First-principles data

r²SCAN gives Nb$_{4}$ZnC$_{2}$As (space group P$\bar{6}$m2, No. 187) an intraband plasma frequency of 3.17 eV, an RMS Fermi velocity of 4.11 ×10⁵ m/s, a product of electrical resistivity ρ and carrier mean free path λ of 21.3 ×10⁻¹⁶ Ω m², a plasma frequency along the direction where it is lowest of 3.14 eV, a largest principal plasma frequency of 3.24 eV and a resistivity × MFP along the best axis of 20.5 ×10⁻¹⁶ Ω m².
r²SCAN gives V2Pd9Sn (space group P4/mmm) an intraband plasma frequency of 2.78 eV, an RMS Fermi velocity of 3.59 ×10⁵ m/s, a product of electrical resistivity ρ and carrier mean free path λ of 24.3 ×10⁻¹⁶ Ω m², a plasma frequency along the direction where it is lowest of 1.22 eV, a largest principal plasma frequency of 3.30 eV and a resistivity × MFP along the best axis of 17.5 ×10⁻¹⁶ Ω m².
r²SCAN predicts that HfRh$_{2}$Ag (space group P4/mmm, No. 123) has an intraband plasma frequency of 4.02 eV, an RMS Fermi velocity of 3.28 ×10⁵ m/s, a product of electrical resistivity ρ and carrier mean free path λ of 11.5 ×10⁻¹⁶ Ω m², a plasma frequency along the direction where it is lowest of 3.46 eV, a largest principal plasma frequency of 4.28 eV and a resistivity × MFP along the best axis of 9.90 ×10⁻¹⁶ Ω m².
r²SCAN predicts that Zn$_{6}$Ga$_{12}$Al (space group R$\bar{3}$, No. 148) has an intraband plasma frequency of 5.94 eV, an RMS Fermi velocity of 8.94 ×10⁵ m/s, a product of electrical resistivity ρ and carrier mean free path λ of 13.1 ×10⁻¹⁶ Ω m², a plasma frequency along the direction where it is lowest of 5.93 eV, a largest principal plasma frequency of 5.97 eV and a resistivity × MFP along the best axis of 13.1 ×10⁻¹⁶ Ω m².
r²SCAN gives TaRhIr (space group P6$_{3}$/mmc, No. 194) an intraband plasma frequency of 3.79 eV, an RMS Fermi velocity of 3.56 ×10⁵ m/s, a product of electrical resistivity ρ and carrier mean free path λ of 13.0 ×10⁻¹⁶ Ω m², a plasma frequency along the direction where it is lowest of 2.95 eV, a largest principal plasma frequency of 5.06 eV and a resistivity × MFP along the best axis of 7.54 ×10⁻¹⁶ Ω m².
r2SCAN+rVV10 gives Mg2Sn2Bi (space group P21/m) an intraband plasma frequency of 7.05 eV, an RMS Fermi velocity of 11.5 ×10⁵ m/s, a product of electrical resistivity ρ and carrier mean free path λ of 12.1 ×10⁻¹⁶ Ω m², a plasma frequency along the direction where it is lowest of 5.49 eV, a largest principal plasma frequency of 8.34 eV and a resistivity × MFP along the best axis of 9.36 ×10⁻¹⁶ Ω m².
r²SCAN gives Nb$_{3}$Ir$_{2}$Pt (space group P4/mmm, No. 123) an intraband plasma frequency of 6.77 eV, an RMS Fermi velocity of 5.92 ×10⁵ m/s, a product of electrical resistivity ρ and carrier mean free path λ of 6.80 ×10⁻¹⁶ Ω m², a plasma frequency along the direction where it is lowest of 6.01 eV, a largest principal plasma frequency of 7.12 eV and a resistivity × MFP along the best axis of 6.10 ×10⁻¹⁶ Ω m².
r²SCAN predicts that TiRu$_{4}$Al$_{3}$ (space group I4/mmm, No. 139) has an intraband plasma frequency of 5.24 eV, an RMS Fermi velocity of 4.16 ×10⁵ m/s, a product of electrical resistivity ρ and carrier mean free path λ of 8.28 ×10⁻¹⁶ Ω m², a plasma frequency along the direction where it is lowest of 4.69 eV, a largest principal plasma frequency of 5.50 eV and a resistivity × MFP along the best axis of 8.00 ×10⁻¹⁶ Ω m².